Si2ON2 (Cmc21), Pt on Si's site by DFT-HSE06 -> PL FWHM (300 K, hole capture, initial charge -2) 0.69 eV
gas-phase dissociative electron attachment e⁻ + SiCl(OMe)3 → Si(OMe)3 + Cl⁻ by PBE0-D3(BJ)//ωB97X-D3(BJ) (remark: not checked against measurements) -> 0 K thermochemical threshold energy 1.53 eV
clean TiN(100) surface, full inhibitor layer of butyltrihydroxysilane (bound by Si(nBu)(OH)3 → SiC4H11O3* + ½ H2), A = 1.78 nm², θ = 5.6 molecules nm⁻² by r²SCAN+rVV10 (remark: this method missed its lab check on layers' densities and losses; its electronic state is in doubt) -> average energy change of the reaction per molecule -3.11 eV, ΔE_rxn for re-adsorbing the most weakly bound molecule -3.31 eV
monoclinic ZrO2, As_O, charge -1, on the O site with 3 Zr at 2.05 to 2.16 Å, atom: Zr with 6 O at 2.07 to 2.35 Å and 1 As at 2.47 Å, 2.5 Å from the defect by DFT-r2SCAN -> QTAIM atomic charge of Zr in the ground state 2.42 e, Bader charge difference Δq of Zr (defective minus pristine crystal) -0.24 e